DFT results

compound, space group, system, theory, result, lab value
CoCu7 (010) surface, No. 11, 6.2 Å film, DFT (PBEsol), electronic DOS in a window of about ±0.2 eV centered on the Fermi energy 0.609 states/eV per atom; DOS spin polarization near E_F -41.84 %, -
LuHOSe, P21/m, "(010) surface, 7.8 Å film", HSE06 hybrid DFT, electron affinity χ 2.0 eV, -
Na2AcYS4, No. 10, "substitutional As impurity at the S site (next to 2 Ac, 3 Na and 1 Y), 1 in 16", r2SCAN meta-GGA, lattice constant a 7.116 Å; cell length b 4.160 Å; c 7.272 Å; mean distance between the dopant and its 6 nearest neighbours 3.011 Å; relative change in mean atomic volume 1.124 %, -
CaIrAl5Ga, No. 99, -, SevenNet-0 (machine-learned potential), K_0 82 GPa, -
W4C3, R-3m, "(11-20) surface, 6.0 Å film", DFT (PBEsol), surface formation energy 2.8 J/m2, -
willemite (Zn2SiO4), -, -, r2SCAN meta-GGA, calculated band-gap energy 3.5 eV, band gap 5.4 eV (willemite)
ZrTi7Se8, No. 8, -, DFT (PBEsol), calculated band-gap energy 0.0 eV, -
Cd2HgZn3S6, No. 156, -, r2SCAN meta-GGA, lattice constant a 3.969 Å; c 19.75 Å, -